DFT results

Compound & Space group & Case & Theory & Remark & Result \\
\hline
Ag$_{5}$Ba & P6/mmm & - & DFT-r2SCAN & - & E$_{form}$ -0.2 eV/atom \\
PrGeBi & Cmcm & (111) surface & r2SCAN+rVV10 & - & surface energy per unit area 0.9 J m⁻² \\
MoGaO$_{4}$ & C2/m & - & r2SCAN+U+rVV10 & - & total magnetic moment per atom 0.0 μ_B/atom \\
Mg5Te4Se & P3m1 & I on Te's site & a hydrogen-like model (on r2SCAN+rVV10's band mass) & a hydrogen-like estimate & distance of the deepest charge transition level from the closer band edge, calculated with HSE06 0.09 eV; HSE06 dopant donor ionization energy E$_{C}$ − E$_{D}$ 0.09 eV \\
Ga$_{5}$Pt$_{3}$Na$_{2}$ & Ibam & - & DFT-r2SCAN & - & total magnetic moment per atom 0.0 μ_B/atom \\
Mn$_{5}$GeB$_{2}$ & I4/mcm & double counting: fixed, kelvin: 600 & r2SCAN+DMFT at 600 K with a fixed double counting & - & magnetic-ion character at the poorer band edge in DMFT, set to 0 if gapless or if a wide band determines the gap 0.00 % \\
(110) rock-salt BiLa surface & - & - & DFT-r2SCAN & on (110), next to Bi and La & activation barrier E$_{a}$ for dissociative adsorption of H$_{2}$(g) calculated with the r2SCAN functional 0.841 eV; DFT-r2SCAN reaction barrier for H$_{2}$ dissociation from the adsorbed molecular precursor 1.02 eV; transition-state (TS) energy for H$_{2}$ splitting at the r2SCAN level 0.84 eV; dissociative chemisorption energy of H$_{2}$ with fragments on neighbouring sites at the r²SCAN level 0.70 eV \\
Ta4W & I4/m & (210) surface & DFT-r2SCAN & - & WF 4.5 eV \\
Mg$_{2}$La$_{2}$Sb$_{3}$ & R-3m & - & r2SCAN+rVV10 & - & B$_{0}$ 55 GPa \\
(331) BiLi$_{2}$Na surface & Fm-3m & - & r2SCAN+rVV10 & - & surface energy per unit area 0.6 J m⁻² \\
InAuLa & P-62m & - & DFT-r2SCAN & - & rigidity modulus 35 GPa; Young's modulus 91 GPa \\
ZnNi$_{2}$Ca$_{2}$ & Immm & - & r2SCAN+rVV10 & - & V/N 19 Å3/atom \\
Al$_{2}$Mn$_{3}$Ge & Cmmm & - & DFT-r2SCAN & - & r.m.s. velocity on the Fermi surface 4.20 10⁵ m/s; a-axis plasma frequency 3.72 eV; intraband plasma frequency for b-axis polarisation 3.14 eV; ω$_{p}$,c 4.15 eV \\
Bi$_{2}$Si$_{3}$O$_{9}$ & P6$_{3}$/m & - & DD-RSH-CAM with spin-orbit coupling & - & theoretical energy band gap 6.5 eV \\
(001) Zr$_{2}$Hf$_{2}$N$_{3}$ surface & C2/m & - & RPA, on RPBE's structures & - & adsorption energy of CO in the random phase approximation -2.57 eV \\
Cu$_{7}$TlSb$_{8}$F$_{48}$ & Fm-3m & - & DFT-r2SCAN & - & D$_{calc}$ 3.79 g/cm^3; E$_{hull}$ (compound itself excluded from the hull) 86 meV per atom; atomization energy per atom 3.62 eV/atom \\
GaSmSb$_{2}$ & C222$_{1}$ & - & r2SCAN+rVV10 & - & E$_{form}$ -0.8 eV/atom \\
GaCdSbS & R3m & - & r2SCAN+rVV10 & - & V/N 27 Å3/atom \\
In$_{6}$TeO$_{12}$ & R-3 & - & DFT-HSE06 & - & total magnetic moment per atom 0.0 μ_B/atom \\
Ta$_{2}$Si & Pnma & - & DFT-r2SCAN & - & total magnetic moment per atom 0.0 μ_B/atom \\
ReLiO$_{2}$F$_{4}$ & P-42$_{1}$m & - & r2SCAN+rVV10 & - & V/N 12 Å3/atom \\
Be15CrO16 & Cm & - & DFT-r2SCAN & - & D$_{calc}$ 3.20 g/cm^3; E$_{hull}$ (compound itself excluded from the hull) 96 meV per atom; atomization energy per atom 6.13 eV/atom \\
Al$_{8}$Ag$_{12}$Rb$_{4}$Cl & Imm2 & spin-paired calculation & DFT-r2SCAN & - & D$_{calc}$ 5.41 g/cm^3; atomization energy per atom 2.87 eV/atom; electronic density of states at the Fermi level N(E$_{F}$) 0.339 per eV per atom \\
(12-30) Ir$_{3}$Ru$_{4}$ surface & P6$_{3}$/m & - & DFT-r2SCAN & - & surface energy per unit area 3.1 J m⁻² \\
Ga$_{6}$Pt$_{4}$Th & P-6m2 & - & DFT-r2SCAN & - & energy cost of the most favourable interchange of two atoms of different species 1.05 eV \\
Fe3Ni & Cmmm & neutral Ni vacancy, Ni-rich & DFT-r2SCAN & - & formation enthalpy 1.6 eV \\
LuIn$_{3}$Al$_{8}$Sb$_{12}$ & P1, #1 & (100) facet & DFT-r2SCAN & - & surface energy per unit area 0.6 J m⁻² \\
LaCoAl3Si & Pmma & - & DFT-r2SCAN & - & D$_{calc}$ 4.79 g/cm^3; E$_{hull}$ (compound itself excluded from the hull) 148 meV per atom; atomization energy per atom 4.46 eV/atom; electronic density of states at the Fermi level N(E$_{F}$) 0.50 per eV per atom \\
(010) NiMo$_{2}$WB$_{3}$ surface & Cmcm & spin-paired calculation & DFT-r2SCAN & - & surface energy per unit area 3.5 J m⁻² \\
MnP-type PdSi & Pnma & interstitial H & DFT-r2SCAN & in a cell of 16 atoms & E$_{bind}$ (single H interstitial) -1.31 eV; ΔV on adding one H atom 5.6 Å³ \\
HfMoN2 & Pnma & - & DFT-r2SCAN & - & V/N 11 Å3/atom \\
BiIn$_{3}$Te & P3m1 & - & r2SCAN+rVV10 & - & total magnetic moment per atom 0.0 μ_B/atom \\